Calculations on MgIn2Te4 (I4/m) with PBEsol yield a formation energy of -0.37 eV atom⁻¹.

With r2SCAN, we obtain for Ti₂MoPt (P4/mmm, No. 123) a lattice constant a of 3.173 Å, a c lattice constant of 6.195 Å, a theoretical density of 10.30 g/cm^3, a mean NN distance of 2.712 Å and a Ti–neighbour distance averaged over the 14 closest atoms of 2.907 Å.